We ran r2SCAN meta-GGA on Br bound to a monovacancy in cubic metallic rhodium (#225) (vacancies in thermal equilibrium, Br2 partial pressure of 1 bar, neglecting compound formation) (remark: not checked against measurements) and found that its common logarithm of the equilibrium Br-to-host atom ratio in solid solution at 100 °C is -42.9, its common logarithm of the equilibrium Br-to-host atom ratio in solid solution at 400 °C is -25.3 and its common logarithm of the equilibrium Br-to-host atom ratio in solid solution at 800 °C is -17.1.